First-principles data

crystal & system & theory & remark & result \\
\hline
a-InGaO (In:Ga = 1:2) & Ga atom (neighbours O at 1.81, 1.85 and 1.87 Å; H at 1.59 Å; nearest metal In at 3.35 Å; 1.59 Å from the defect) at an O vacancy holding one H (charge -1; as H on metal; the missing O was bonded to 3 Ga; nearest metals Ga at 1.6 Å, Ga at 2.1 Å, Ga at 2.9 Å, In at 3.1 Å and In at 3.4 Å) & LAK on r²SCAN geometries & such values missed their lab check; a learned potential made the glass; metals trap two of the electrons, and in HSE06 such forms are almost never as stable as charge +1; includes a lasting rearrangement of the glass & ⁷¹Ga quadrupolar coupling constant C_Q 18.5 MHz; asymmetry parameter of the nuclear quadrupole interaction 0.52 \\
amorphous In-Ga-Zn oxide (In:Ga:Zn = 1:4:1) & Ga atom (bonded to 5 O; 2.38 Å from the defect) (the higher in coupling of 2 such) at interstitial H (charge +1; as a hydroxyl; nearest metals Ga at 2.4 Å, Ga at 2.4 Å, Zn at 2.4 Å, Ga at 2.8 Å and Zn at 3.1 Å) & r2SCAN & such values missed their lab check; a learned potential made the glass & ⁷¹Ga quadrupolar coupling constant C_Q 16.2 MHz; asymmetry parameter of the nuclear quadrupole interaction 0.59 \\
amorphous mixed oxide of indium, gallium and zinc in the atomic proportions 1:3:2 & Ga atom (bonded to 4 O; 3.66 Å from the defect) at an O vacancy with one H 3.9 Å away (charge -1; as H on metal; the missing O was bonded to 1 Ga and 3 Zn; the metals nearest to the vacant site are Ga at 1.6 Å, Zn at 1.6 Å, Ga at 2.0 Å, Ga at 3.2 Å and Ga at 3.3 Å) & LAK on r²SCAN geometries & such values missed their lab check; a learned potential made the glass; it may ionize in a larger cell; metals trap two of the electrons, and in HSE06 such forms are almost never as stable as charge +1 & ⁷¹Ga quadrupolar coupling constant C_Q 14.0 MHz \\
a-InGaO (In:Ga = 1:5) & Ga atom (bonded to 4 O; 3.91 Å from the defect) at interstitial H (charge -1; as H on metal; nearest metals Ga at 1.5 Å, Ga at 2.3 Å, Ga at 2.9 Å, Ga at 3.3 Å and In at 3.4 Å) & LAK on r²SCAN geometries & such values missed their lab check; a learned potential made the glass; usually not the lowest form at this charge; the sign means little, as η is near 1 & ⁷¹Ga quadrupolar coupling constant C_Q -17.3 MHz \\
a-InGaO (In:Ga = 2:1) & Ga atom (bonded to 6 O; 3.56 Å from the defect) at an O vacancy holding one H (charge -1; as H on metal; the missing O was bonded to 2 In and 2 Ga; nearest metals In at 1.6 Å, In at 2.0 Å, Ga at 2.2 Å, Ga at 3.0 Å and Ga at 3.3 Å) & LAK on r²SCAN geometries & such values missed their lab check; a learned potential made the glass; it may ionize in a larger cell; metals trap two of the electrons, and in HSE06 such forms are almost never as stable as charge +1; includes a lasting rearrangement of the glass & ⁷¹Ga quadrupolar coupling constant C_Q 24.2 MHz \\
amorphous Ga-Zn oxide (Ga:Zn = 5:1) & Ga atom (bonded to 4 O; 2.81 Å from the defect) at an O vacancy with one H 2.8 Å away (charge -1; as H on metal; the missing O was bonded to 3 Ga; the metals nearest to the vacant site are Ga at 1.5 Å, Ga at 1.6 Å, Ga at 2.3 Å, Ga at 2.9 Å and Ga at 3.1 Å) & r2SCAN & such values missed their lab check; a learned potential made the glass; metals trap two of the electrons & ⁷¹Ga quadrupolar coupling constant C_Q -19.4 MHz; asymmetry parameter of the nuclear quadrupole interaction 0.68 \\
amorphous Ga-Zn oxide (Ga:Zn = 1:1) & Ga atom (bonded to 4 O; 2.43 Å from the defect) at interstitial H (charge -1; as a hydroxyl; nearest metals Ga at 2.4 Å, Ga at 2.6 Å, Zn at 2.7 Å, Ga at 2.8 Å and Ga at 2.8 Å) & HSE06 on r²SCAN geometries & such values missed their lab check; a learned potential made the glass; metals trap two of the electrons & ⁷¹Ga quadrupolar coupling constant C_Q 20.5 MHz \\
amorphous mixed oxide of indium, gallium and zinc in the atomic proportions 2:3:1 & Ga atom (bonded to 4 O; 3.46 Å from the defect) at interstitial H (charge -1; as H on metal; nearest metals In at 1.9 Å, In at 2.0 Å, Ga at 3.0 Å, Ga at 3.2 Å and In at 3.4 Å) & LAK on r²SCAN geometries & such values missed their lab check; a learned potential made the glass; the structure isn't a minimum in HSE06; usually not the lowest form at this charge & ⁷¹Ga quadrupolar coupling constant C_Q 16.4 MHz \\
a-GaZnO (Ga:Zn = 2:1) & Ga atom (bonded to 4 O; 3.65 Å from the defect) at an O vacancy (charge 0; the missing O was bonded to 2 Ga and 2 Zn; nearest metals Zn at 2.1 Å, Ga at 2.2 Å, Ga at 2.2 Å, Zn at 2.3 Å and Ga at 3.5 Å) & LAK on r²SCAN geometries & such values missed their lab check; a learned potential made the glass & ⁷¹Ga quadrupolar coupling constant C_Q -12.6 MHz \\
amorphous mixed oxide of indium, gallium and zinc in the atomic proportions 2:1:2 & Ga atom (with a share of the trapped electrons; neighbours O at 1.91, 1.96 and 2.01 Å; nearest metal In at 2.78 Å; 1.56 Å from the defect) at an O vacancy with one H 2.2 Å away (charge -1; as H on metal; the missing O was bonded to 3 In and 1 Ga; the metals nearest to the vacant site are Ga at 1.6 Å, In at 2.2 Å, In at 2.5 Å, In at 2.5 Å and Ga at 3.4 Å) & HSE06 on r²SCAN geometries & such values missed their lab check; a learned potential made the glass; it may ionize in a larger cell; metals trap two of the electrons, and in HSE06 such forms are almost never as stable as charge +1 & ⁷¹Ga quadrupolar coupling constant C_Q -25.3 MHz; asymmetry parameter of the nuclear quadrupole interaction 0.22 \\
amorphous mixed oxide of indium, gallium and zinc in the atomic proportions 4:1:1 & Ga atom (bonded to 4 O; 3.13 Å from the defect) at an O vacancy (charge +2; the missing O was bonded to 2 In and 1 Ga; nearest metals In at 2.0 Å, Ga at 2.1 Å, In at 2.7 Å, Zn at 3.1 Å and Ga at 3.1 Å) & HSE06 on r²SCAN geometries & such values missed their lab check; a learned potential made the glass & ⁷¹Ga quadrupolar coupling constant C_Q 12.7 MHz \\
a-GaZnO (Ga:Zn = 1:5) & Ga atom (bonded to 4 O at 1.81 to 1.89 Å), pristine structure from quench run 6 & LAK on r²SCAN geometries & such values missed their lab check; a learned potential made the glass; the sign means little, as η is near 1 & ⁷¹Ga quadrupolar coupling constant C_Q -12.0 MHz \\
amorphous mixed oxide of indium, gallium and zinc in the atomic proportions 3:2:1 & Ga atom (bonded to 6 O; 3.65 Å from the defect) at an O vacancy holding one H (charge +1; as H on metal; the missing O was bonded to 1 In, 2 Ga and 1 Zn; nearest metals Ga at 1.9 Å, In at 2.4 Å, Zn at 2.5 Å, Ga at 2.6 Å and Ga at 3.5 Å) & r2SCAN & such values missed their lab check; a learned potential made the glass & ⁷¹Ga quadrupolar coupling constant C_Q 15.1 MHz; asymmetry parameter of the nuclear quadrupole interaction 0.73 \\
amorphous In-Ga-Zn oxide (In:Ga:Zn = 1:2:1) & Ga atom (bonded to 4 O at 1.80 to 1.95 Å), defect-free, quenched sample 7 & r²SCAN with semicore states & such values missed their lab check; a learned potential made the glass & ⁷¹Ga quadrupolar coupling constant C_Q -22.7 MHz \\
amorphous mixed oxide of indium, gallium and zinc in the atomic proportions 1:1:4 & Ga atom (bonded to 4 O at 1.84 to 1.88 Å) (the lower in coupling of 2 such), pristine structure from quench run 6 & r²SCAN with semicore states & such values missed their lab check; a learned potential made the glass & ⁷¹Ga quadrupolar coupling constant C_Q 11.3 MHz \\
amorphous mixed oxide of indium, gallium and zinc in the atomic proportions 1:3:6 & Ga atom (bonded to 5 O; to 4 O without the defect; 3.28 Å from the defect) at an O vacancy (charge 0; the missing O was bonded to 1 Ga and 3 Zn; nearest metals Zn at 1.7 Å, Zn at 1.7 Å, Zn at 1.9 Å, Ga at 2.1 Å and Ga at 3.3 Å) & r2SCAN & such values missed their lab check; a learned potential made the glass & ⁷¹Ga quadrupolar coupling constant C_Q -27.0 MHz; asymmetry parameter of the nuclear quadrupole interaction 0.56 \\
amorphous form of Ga₂O₃ & Ga atom (bonded to 5 O; 2.48 Å from the defect) at interstitial H (charge +1; as a hydroxyl; nearest metals Ga at 2.5 Å, Ga at 2.5 Å, Ga at 2.8 Å, Ga at 2.9 Å and Ga at 3.2 Å) & r2SCAN & such values missed their lab check; a learned potential made the glass; includes a lasting rearrangement of the glass & ⁷¹Ga quadrupolar coupling constant C_Q -9.5 MHz; asymmetry parameter of the nuclear quadrupole interaction 0.77 \\
amorphous form of InGaZnO₄ & Ga atom (bonded to 4 O; 3.88 Å from the defect) at an O vacancy with one H 3.5 Å away (charge -1; as H on metal; the missing O was bonded to 3 In and 1 Zn; the metals nearest to the vacant site are Zn at 1.5 Å, Zn at 1.7 Å, Zn at 1.8 Å, Zn at 2.4 Å and Zn at 3.2 Å) & r2SCAN & such values missed their lab check; a learned potential made the glass; metals trap two of the electrons, and in HSE06 such forms are almost never as stable as charge +1; includes a lasting rearrangement of the glass & ⁷¹Ga quadrupolar coupling constant C_Q -9.4 MHz; asymmetry parameter of the nuclear quadrupole interaction 0.43 \\